Computed values

We ran r2SCAN meta-GGA on Rh3Zn4 (I4/mmm) and found that its bulk modulus B0 is 175 GPa.
When MnCu (P4/mmm) is calculated with r2SCAN meta-GGA, the net spin moment is 0.00 μB/atom.
When Ba2ZnTeO6 (Fm-3m) is calculated with r2SCAN meta-GGA, the lightest principal electron mass is 0.25 m₀, the electron effective mass in the heaviest direction is 0.25 m₀, the splitting between the lowest and next conduction bands at the conduction band minimum is 4.08 eV, the minimum energy separation to the next conduction band for states near the CBM is 4.02 eV, the absolute CBM offset between spin channels is 0.00 eV and the hole effective mass in the lightest direction is 2.21 m₀.
When the (001) Sc4TiN5 surface (I4/m) is calculated with DFT (PBEsol), the specific surface energy is 1.34 J/m2.
We ran optB86b-vdW on tin monotelluride (Pnma) and found that its net spin moment is 0.00 μB/atom.
When Ba3In2O6 (I4/mmm) is calculated with r2SCAN meta-GGA, the high-frequency relative permittivity is 4.24, the lowest zone-center optical phonon frequency is 60 cm-1, the top of the phonon spectrum at Γ with the LO–TO correction applied is 618 cm-1, the lowest polar phonon frequency is 76 cm-1 and the static birefringence is 0.9.
We ran r2SCAN meta-GGA on CdSeO3 (Pnma) and found that its ε_elec from r2SCAN is 3.92.
We ran r²SCAN+U on Mg2Ru3O8 (C2/m) (remark: the magnetic order is undecided) and found that its highest magnetic moment on any atom is 1.20 μB, its spontaneous magnetization is 0.16 T and its E(lowest non-FM order) − E(FM) is -22 meV per magnetic atom.
We ran r²SCAN+rVV10 on CaBi4S7 (Cm) and found that its enthalpy of formation is -0.77 eV/atom.
We ran r2SCAN meta-GGA on NaLaTa2O7 (I-4m2) and found that its mean atomic volume is 14.7 Å3/atom.
When Ba3Mo2O9 (R-3c) is calculated with r²SCAN+rVV10, the calculated electronic band gap is 3.12 eV.
When the (102) surface of Ni5B3 (I4/mcm) (no spin) is calculated with r2SCAN meta-GGA, the specific surface energy is 2.18 J/m2.
When La3BiSe2 (P-3m1) is calculated with r2SCAN meta-GGA, the r2SCAN resistivity of a square wire of width 8 nm at 300 K is 68.8 micro-ohm cm.
When barium hexatitanate (P-1) is calculated with r²SCANh, the net spin moment is 0.00 μB/atom.
We ran r²SCAN+DMFT at 600 K with no U on the anions, paramagnetic, from the conductivity under 0.5 eV on ScTi2N2 (Immm) and found that its plasma energy from the DMFT conductivity integrated up to 0.5 eV is 4.04 eV.
When Ba3SnO5 (I4/mcm) is calculated with r2SCAN meta-GGA, the enthalpy of formation is -2.53 eV/atom.
We ran r2SCAN meta-GGA on the (10-11) SrMg2P2 surface (P-3m1) and found that its ionization potential (IP) is 3.93 eV.
We ran r2SCAN meta-GGA on Hf5BN4 (I4/m) and found that its D_calc is 13.26 g/cm^3, its ΔE vs. competing phases is -1 meV per atom, its cohesion energy is 7.49 eV/atom and its N(EF) is 0.23 per eV per atom.
We ran r2SCAN meta-GGA on Na4IrO4 (I4/m) and found that its highest magnetic moment on any atom is 1.17 μB, its spontaneous magnetization is 0.00 T and its E(lowest non-FM order) − E(FM) is -9 meV per magnetic atom.
When K2ZnSe2 (Ibam) is calculated with r²SCAN+rVV10, the enthalpy of formation is -1.23 eV/atom.
We ran r2SCAN meta-GGA on B20 cobalt monosilicide (P213) and found that its mean atomic volume is 10.5 Å3/atom.
When AgAl3As2Te2 (P-4m2) is calculated with HSE06 hybrid DFT (remark: without LO-TO splitting), the highest-frequency Γ mode without LO–TO splitting is 381 cm-1.
We ran r2SCAN meta-GGA on Ca2HgCdSe4 (I-42m) and found that its ε_elec from r2SCAN is 5.39.
When NdRu3B2 (P6/mmm) is calculated with r2SCAN meta-GGA (remark: 4f moments left out), the net spin moment is 0.00 μB/atom.